DFT results

r2SCAN molecular dynamics run on bare zinc-blende ZnS(110), recoil ejection of S from the surface, kick along the outward normal to the S atom, which has 3 S-Zn bonds to the surface and lies 0.01 Å below the highest atom, 1.22 nm² cell at 0 K, one trajectory after a recoil of 7.819 eV finished: local magnetic moment in the atomic spheres of the S at 105.14 fs = 1.08 Bohr magnetons